Calculated properties

An In atom (neighbours O at 2.11, 2.11 and 2.14 Å; nearest metal Zn at 3.33 Å; 2.36 Å from the defect) with the most spin in its sphere at an O vacancy (charge +1; the missing O was bonded to 1 In, 1 Ga and 2 Zn; nearest metals Zn at 2.1 Å, Ga at 2.2 Å, In at 2.4 Å, Zn at 2.9 Å and Zn at 2.9 Å) in InGaZnO4 (amorphous, low density, 4.75 g/cm³) was studied in HSE06 on r2SCAN geometries (remark: a learned potential made the glass; this form is never the stable one in HSE06), where its net s spin on the atom (in its PAW sphere) equals 0.245 electrons, its net p spin on the atom (in its PAW sphere) equals 0.095 electrons and its net d spin on the atom (in its PAW sphere) equals 0.002 electrons.
Within transition-state theory on ωB97M-V//r2SCAN+rVV10, the reaction [C4H7O2]* + Mo(CO)6 → [C4H7O2]Mo(CO)5* + CO at a full inhibitor layer of butanoic acid (bound by nPrCOOH + OH* → C4H7O2* + H2O; 4.5 per nm²) on amorphous Al2O3 surface with an OH density of 7.2 nm⁻² (1.11 nm² periodic slab, gas held at 10 Pa) (remark: not checked against measurements; one patch of a glass that a learned potential made; the slab has a lower form; with estimated vibrations) is found to have a Arrhenius activation energy of the reaction from the adsorbed state (250 °C) of 1.59 eV, a log10 of the rate constant of the reaction from the adsorbed state in s⁻¹ (250 °C) of -3.0, a log10 of the reverse rate constant in s⁻¹ (250 °C) of 9.6 and a log10 of the reaction probability per collision (250 °C) of -15.4.
Off-center Ar on the Cu site in copper dialuminide in #140 was studied in r²SCAN (remark: a host atom left its site as it relaxed), where its relaxation volume (192-site supercell) equals 26.8 Å³, its distance from the defect atom to the nearest Al atom equals 2.45 Å and its displacement of the Ar defect atom from the center of its site equals 0.93 Å.
the Ba–Bi pair (neutral atoms, isolated) (lowest electronic state found, head-on collision, vs. center-of-mass energy) was studied in scalar-relativistic PBE0 (remark: not checked against measurements), where its distance of closest approach (at 300 eV) equals 1.070 Å, its distance of closest approach (at 1000 eV) equals 0.798 Å and its distance of closest approach (at 3000 eV) equals 0.584 Å.
Cl on O's site in wurtzite BeO in P63mc was studied in r2SCAN with HSE06 band edges (remark: a charge may not be stable; such peaks were too low in GaN; this method missed its lab check on levels), where its emission peak if radiative (hole capture at charge 0) equals 5.88 eV.
Within transition-state theory on r2SCAN+rVV10, the reaction Ru(tmm)(CO)3 → Ru(CO)3* + tmm* (Ru(tmm)(CO)3 = tricarbonyl(trimethylenemethane)ruthenium) at a full inhibitor layer of butanethiol (bound by BuSH → C4H9S* + ½ H2; 6.1 per nm²) on clean Cu(111) (1.48 nm² periodic slab, gas held at 10 Pa) (remark: not checked against measurements; a surface atom is drawn up, over an unknown barrier; from a constrained structure, not a true saddle; its electronic state is in doubt; the final products' energy is unknown; with estimated vibrations) is found to have a log10 of the net rate per site in s⁻¹, ignoring competing reactions (150 °C) of -56.0, a log10 of the net rate per site in s⁻¹, ignoring competing reactions (250 °C) of -45.3 and a log10 of the net rate per site in s⁻¹, ignoring competing reactions (350 °C) of -38.1.
Within transition-state theory on CCSD(T)//PBE0-D3(BJ), the gas-phase reaction GaH3 + H2S → GaH2(SH) + H2 (remark: not checked against measurements; the barrier from the reactants' complex may be much higher) is found to have a log10 of the rate per molecule in s⁻¹ under 100 Pa of the co-reactant (200 °C) of -0.7, a log10 of the rate per molecule in s⁻¹ under 100 Pa of the co-reactant (300 °C) of 0.0 and a log10 of the rate per molecule in s⁻¹ under 100 Pa of the co-reactant (400 °C) of 0.6.
A C atom (bonded to H, C and S; one of 2 alike) of gaseous thiophene (molecule in isolation) was studied in PBEsol ΔSCF on r2SCAN+rVV10 geometries, where its core-level C 1s binding energy (from the vacuum level, calibrated to one measured line) equals 290.82 eV and its core-level C 1s binding-energy shift (relative to C bonded to 4 H in gaseous CH4) equals -0.02 eV.
acetylacetone (enol) adsorbed on α-quartz SiO2(0001) with 9.7 geminal silanols per nm² (associative (non-dissociative) adsorption at 0.70 nm⁻²) was studied in r2SCAN+rVV10, where its deformation energy of the surface equals 0.26 eV, its deformation energy of the adsorbate equals 0.02 eV, its interaction energy of the deformed adsorbate and surface equals -0.95 eV and its nonlocal dispersion term of the adsorption energy equals -0.29 eV.
An inhibitor layer of butanal (bound by butanal + H* → C4H9O*) on hydroxylated monoclinic ZrO2(-111) with 4.5 bridging OH nm⁻² (in-plane cell area 1.33 nm²) was studied in rev-vdW-DF2//r2SCAN+rVV10 (remark: r2SCAN+rVV10 missed its lab check on layers' densities and losses), where its reaction energy per added molecule (from 0 to 0.8 per nm²) equals -1.33 eV, its reaction energy per added molecule (from 0.8 to 1.5 per nm²) equals -1.27 eV, its reaction energy per added molecule (from 1.5 to 2.3 per nm²) equals -1.32 eV, its reaction energy per added molecule (from 2.3 to 3 per nm²) equals -1.18 eV and its reaction energy per added molecule (from 3 to 3.8 per nm²) equals -0.49 eV.
Within RPBE-D3//r2SCAN+rVV10, (2,4-dimethylpentadienyl)(ethylcyclopentadienyl)ruthenium adsorbed on Si(100)-(2×1), with one OH and one H on each dimer, and every OH on the same side of the row (associative (non-dissociative) adsorption at 0.85 nm⁻²) (remark: not checked against measurements) is found to have an adsorption energy (negative if bound) of -0.86 eV.
the gas-phase dissociation AsHMe⁺ → AsMe⁺ + H was studied in ωB97M-V//ωB97X-D3(BJ) (remark: not checked against measurements), where its dissociation energy at 0 K equals 2.93 eV.
Sc single atom on divacancy-defective freestanding h-BN monolayer was studied in RPBE on r2SCAN+rVV10 geometries (remark: not checked against measurements; leaving the opening costs more), where its barrier to pass through the sheet from where it lands equals 1.01 eV.
An ordered monolayer of the phosphonic acid C11H25O4P (R-PO(OH)2 → RPO3H* + H*, R = 11-hydroxyundecyl, H* on a surface anion) on pristine anatase TiO2(101) (Γ = 5.17 molecules nm⁻², 2/cell) was studied in r2SCAN+rVV10 on rev-vdW-DF2 geometries (remark: not checked against measurements; protons moved, so the layer isn't quite the equation's product), where its reaction energy per molecule (from the uncoated surface and the gas, negative if favourable) equals -3.08 eV.
The reaction B-O + HF → B-F + H-O of one molecule with one B-O bond in borosilicate glass (Si30B8O72 model, Si:B = 15:4) (scissile bond of 1.38 Å chosen to give a low-energy product, attacked B center 3-fold coordinated by O, departing O 2-fold by B with a bond angle of 130°) was studied in PBE0-D3(BJ) on r2SCAN+rVV10 geometries (remark: the same calculation in r2SCAN+rVV10 missed its lab check on reaction energies; the glass is a bond-switching model), where its reaction energy (from the free gas and the empty glass, negative if favourable) equals -0.92 eV.
N on Al's site in wurtzite AlN in P63mc (net spin 0 μB at charge 0 and 1 μB at charge -1, in a metastable form at charge 0) was studied in HSE06, where its transition level above valence band (0/-1) equals 2.43 eV and its transition level below conduction band (0/-1) equals 3.16 eV.
the reaction SiH2F* → SiH2* + F* on tetragonal WSi2(112) was studied in non-spin-polarized r2SCAN+rVV10//rev-vdW-DF2 in VASP (remark: the same calculation in rev-vdW-DF2 missed its lab check; these minima needn't be the lowest), where its forward barrier from the local minimum just before the transition state equals 0.048 eV and its reverse barrier from the local minimum just after the transition state equals 1.139 eV.
the surface reaction CH2C(O)CHC(C)O* + O* ⟶ CHC(O)CHC(C)O* + OH* on the Mo(111) slab was studied in RPBE//rev-vdW-DF2, where its activation barrier from the separately adsorbed reactants equals 1.46 eV.
Within ωB97X-D3(BJ), gaseous PCl2(NEt2)⁻ (doublet, anion of: dichloro(diethylamino)phosphine) is found to have a zero-point energy of 3.871 eV.
Within harmonic transition-state theory on RPBE//rev-vdW-DF2, Al(CH3CH(CH2)CH3)* + H* → Al* + CH3CH(CH3)CH3* on Al/Sc-terminated Al3Sc(111) is found to have a log10 of the forward rate constant in s⁻¹ (200 °C, per site at unit coverages) of -8.6, a log10 of the forward rate constant in s⁻¹ (300 °C, per site at unit coverages) of -4.8, a log10 of the forward rate constant in s⁻¹ (400 °C, per site at unit coverages) of -2.1 and a log10 of the backward rate constant in s⁻¹ (300 °C, per site at unit coverages) of -4.4.
An O vacancy holding one H (charge 0; as H on metal; the missing O was bonded to 3 Zn; nearest metals Zn at 1.6 Å, Zn at 1.7 Å, Zn at 2.8 Å, Zn at 3.1 Å and In at 3.2 Å) in indium zinc oxide (amorphous, 1 In per 2 Zn) was studied in HSE06 (remark: not checked against measurements; a learned potential made the glass), where its energy relative to the mean of the two neighbouring charge states (positive if this form is never stable) equals 1.31 eV.
V_O point defect at the 180° DW on (010) in o-HfO2 (Pca2_1) (tetragonal mode preserved across the wall, polar layers in registry, charge state +2, defect at (0.25, 0.75, 0.25) in the nonpolar parent cell, 3-fold coordinated O site, one defect per 106 Å² of wall, wall motion with O remaining inside its cation tetrahedron) was studied in r2SCAN+rVV10 (remark: not checked against measurements; a lower form on the path isn't counted; uncorrected for its images' field, which can attract the wall), where its barrier for the wall to step through the defect (easier direction) equals 0.022 eV, its barrier for the wall to step through the defect (harder direction) equals 0.022 eV, its highest overall climb for the wall to pass the defect (easier direction) equals 0.892 eV and its highest overall climb for the wall to pass the defect (harder direction) equals 0.905 eV.
An O atom (bonded to 1 In, 2 Ga and 1 Zn; 3.64 Å from the defect) at interstitial H (charge -1; as a hydroxyl; nearest metals Ga at 2.3 Å, In at 2.7 Å, Ga at 2.9 Å, In at 2.9 Å and Ga at 2.9 Å) in amorphous In-Ga-Zn oxide (In:Ga:Zn = 2:2:1) was studied in HSE06 on r2SCAN geometries (remark: such values missed their lab check; a learned potential made the glass; metals trap two of the electrons, and in HSE06 such forms are almost never as stable as charge +1), where its quadrupole coupling C_Q of ¹⁷O equals 3.75 MHz.
gaseous Ru(PF3)3 (name: tris(trifluorophosphine)ruthenium) was studied in ωB97M-V without VV10//ωB97X-D3(BJ) (remark: not checked against measurements; a ground state's spin is unsure), where its mean static electronic polarizability equals 16.3 Å³.